DFT results

1. boron monoselenide (BSe), isolated sheet, two layers, parallel, Se over Se: HISS electron affinity χ 2.66 eV